{"formula": "FeO₄Yb", "sg": "I4₁/amd", "xc": "hybrid DFT (HSE06)", "maximum absolute local magnetic moment on Fe (atomic-sphere integration) [Bohr magnetons]": 2.33, "maximum absolute local magnetic moment on Yb (atomic-sphere integration) [Bohr magnetons]": 0.99}
{"formula": "TaNb", "sg": "Fd-3m", "xc": "DFT (r2SCAN)", "Fermi-level DOS projected onto Ta 5d orbitals (per eV per Ta atom)": 1.13, "Fermi-level DOS projected onto Nb 4d orbitals (per eV per Nb atom)": 1.11}